Calculated properties

Ba2Si3O8 [P21/c], (001) surface, film 13.9 angstroms in thickness / DFT (PBEsol) / electron affinity 2.1 eV
IrRhZnGa [F-43m], (110) surface, 6.3 Å film / v2-sregTM / density of states within about 0.2 eV of the Fermi level 0.534 states/eV per atom
Pd8Au3 [C2/m], (001) surface, film 9.7 angstroms in thickness / SG4 (remark: doubtful: it includes the strain energy of another functional's geometry) / surface energy 1.8 J/m²
Pt2Co5Al7 [P2/m] / SevenNet-l3i5 (machine-learned potential) / volume 12 Å³ per atom
Ni3GaTe2, Sn dopant on a Ga site in a sheet, 25% Sn substitution / PBEsol+DMFT / largest lasting moment of a d shell in the paramagnet 0.107 μB / largest instantaneous moment of a d shell 1.003 μB
ordered Cu2CdSi0.5Ge0.5Se2Te2 [P1] / PET-MAD-S 1.6 (machine-learned potential) / energy of formation -0.3 eV per atom
Ti3Pd2PtIn3 [P-62m] / MACE-MPA-0 (machine-learned potential) / bulk modulus 116 GPa
A15 Mo3Al, Bi dopant on a Mo site, 4.17% Bi substitution / OFR2 / density of states within about 0.4 eV of the Fermi level 0.550 states/eV per atom